Computed values

crystal  system  functional  remark  stretching force constant between Te and Si (the nearest Si) [eV/Å²]  stretching force constant between Te and Si (the 2nd to 4th nearest Si) [eV/Å²]
diamond cubic Si  substitutional Te impurity, charge state +1, 1 unpaired electron  DFT-r2SCAN  sensitive to a small gap between the defect's levels  4.6  3.2